Computed values

Within r2SCAN+rVV10, ordered Cs₂TeSe₁.₅S₀.₅ in Pm is found to have a shear modulus of elasticity of 10 GPa and a Young's modulus of elasticity of 25 GPa.
Within r2SCAN+rVV10, Sr3SnI2 in Fddd is found to have a shear modulus of elasticity of 13 GPa and a Young's modulus of elasticity of 32 GPa.
sodium zirconium selenide (NaZrSe₂) in R-3m was studied in r2SCAN, where its shear modulus of elasticity equals 33 GPa and its Young's modulus of elasticity equals 83 GPa.
CeTiN2 in C2/m was studied in r2SCAN, where its shear modulus of elasticity equals 124 GPa and its Young's modulus of elasticity equals 308 GPa.
HgCd2SeS2 in I-4m2 was studied in r2SCAN+rVV10, where its shear modulus of elasticity equals 14 GPa and its Young's modulus of elasticity equals 40 GPa.
ScNb₄C₄H in I4/m was studied in r2SCAN, where its shear modulus of elasticity equals 150 GPa and its Young's modulus of elasticity equals 367 GPa.
Within r2SCAN+rVV10, arsenolite (As₄O₆) in Fd-3m is found to have a shear modulus of elasticity of 11 GPa and a Young's modulus of elasticity of 27 GPa. In experiments on As4O6 (amorphous), the shear modulus is 4.5 GPa and the Young's modulus is 11.9 GPa.
SbOF in P212121 was studied in r2SCAN+D4, where its shear modulus of elasticity equals 13 GPa and its Young's modulus of elasticity equals 31 GPa.
Within r2SCAN, tungsten osmium boride (WOsB₄) in P-6m2 is found to have a shear modulus of elasticity of 247 GPa and a Young's modulus of elasticity of 595 GPa.
Within r2SCAN+U, iron platinum oxide (Fe₂Pt₂O₇) in P2₁/c is found to have a shear modulus of elasticity of 83 GPa and a Young's modulus of elasticity of 222 GPa.
scandium tin telluride (ScSnTe) in P4/nmm was studied in r2SCAN, where its shear modulus of elasticity equals 35 GPa and its Young's modulus of elasticity equals 88 GPa.
Within r2SCAN, the Na-Ca-Pd compound Na₇Ca₂Pd in Cmcm is found to have a shear modulus of elasticity of 6 GPa and a Young's modulus of elasticity of 14 GPa.
Na2YScSeS3 in R3m was studied in r2SCAN, where its shear modulus of elasticity equals 34 GPa and its Young's modulus of elasticity equals 83 GPa.
Within r2SCAN+U, FeTi₆SbO₁₆ in C2/m is found to have a shear modulus of elasticity of 116 GPa and a Young's modulus of elasticity of 297 GPa.
InBr3 in P-3 was studied in r2SCAN, where its shear modulus of elasticity equals 13 GPa and its Young's modulus of elasticity equals 33 GPa.
the Ni-Be compound NiBe₃ in Pm-3m was studied in r2SCAN, where its shear modulus of elasticity equals 74 GPa and its Young's modulus of elasticity equals 191 GPa.
Within r2SCAN, PmPt₂B₂C in I4/mmm is found to have a shear modulus of elasticity of 96 GPa and a Young's modulus of elasticity of 249 GPa.
Within r2SCAN, rubidium copper oxide (Rb₃Cu₅O₄) in P-1 is found to have a shear modulus of elasticity of 8 GPa and a Young's modulus of elasticity of 21 GPa.
Within r2SCAN+U, silver copper oxide (Ag₃CuO₄) in C2/c is found to have a shear modulus of elasticity of 27 GPa and a Young's modulus of elasticity of 74 GPa.
gadolinium manganese nitride (Gd₂MnN₂) in I4/mmm was studied in r2SCAN, where its shear modulus of elasticity equals 95 GPa and its Young's modulus of elasticity equals 230 GPa.
SnGe₂O₆ in P-31m was studied in r2SCAN, where its shear modulus of elasticity equals 128 GPa and its Young's modulus of elasticity equals 324 GPa.
Within r2SCAN+rVV10, AgSi₂P₃ in Cc is found to have a shear modulus of elasticity of 48 GPa and a Young's modulus of elasticity of 123 GPa.
Within r2SCAN, Sc₂Pt₂GeTe in I-42d is found to have a shear modulus of elasticity of 50 GPa and a Young's modulus of elasticity of 131 GPa.
ordered GaSe₀.₅S₀.₅ in P2/m was studied in r2SCAN+rVV10, where its shear modulus of elasticity equals 18 GPa and its Young's modulus of elasticity equals 44 GPa.
Te₃Se in P3₁21 was studied in r2SCAN+rVV10, where its shear modulus of elasticity equals 15 GPa and its Young's modulus of elasticity equals 37 GPa.
thallium barium tin telluride (Tl₂BaSnTe₄) in I-42m was studied in r2SCAN+rVV10, where its shear modulus of elasticity equals 8 GPa and its Young's modulus of elasticity equals 21 GPa.
Within r2SCAN, the Re-Ir compound Re₇Ir in P-6m2 is found to have a shear modulus of elasticity of 210 GPa and a Young's modulus of elasticity of 535 GPa.
ordered In₀.₅Al₀.₅F₃ in P312 was studied in r2SCAN, where its shear modulus of elasticity equals 44 GPa and its Young's modulus of elasticity equals 110 GPa.
Within r2SCAN+rVV10, silver thallium selenide (Ag₆TlSe) in Cmcm is found to have a shear modulus of elasticity of 16 GPa and a Young's modulus of elasticity of 43 GPa.
TlGaO2 in C2 was studied in r2SCAN+rVV10, where its shear modulus of elasticity equals 21 GPa and its Young's modulus of elasticity equals 57 GPa.
Within r2SCAN+rVV10, NaZn₂(HPO₄)(PO₄) in P-1 is found to have a shear modulus of elasticity of 22 GPa and a Young's modulus of elasticity of 57 GPa.
Within r2SCAN, ordered In₀.₂₅Al₀.₇₅Sb in I-42m is found to have a shear modulus of elasticity of 30 GPa and a Young's modulus of elasticity of 75 GPa.